DFT results

Task: estimate the ωB97M-V//ωB97X-D3(BJ) result for the gas-phase dissociative electron attachment e⁻ + n-C4F9 → C2F5 + C2F4⁻ (parent molecule: nonafluorobutyl radical) (remark: not checked against measurements).
Answer: thermochemical threshold at 0 K 1.60 eV

Task: estimate the rev-vdW-DF2 result for the reaction Ru(CH2CHCHCH2)(PhEt)* → Ru(cyclo[C(CHCH3)CHCHCHCHCH])(CH2CHCHCH2)* + H* on Ru(0001) precovered with 3.8 NH per nm² (1.59 nm² cell, PhEt: ethylbenzene).
Answer: TS C···H distance (bond cleavage) 1.44 Å, magnitude of the TS imaginary frequency with the slab atoms held fixed 798 1/cm, net adsorbate charge at the transition state from Bader analysis -0.49 e and ZPE correction to Ea,fwd -0.12 eV